ZnSiN2 [R3m], neutral N interstitial, 28-atom cell by DFT (PBEsol) (remark: doubtful: the moment doesn't fit the electron count, so bands are partly filled on this k-mesh) → theoretical widest gap near the Fermi level 1.286 eV, theoretical gap between filled and empty levels 0.000 eV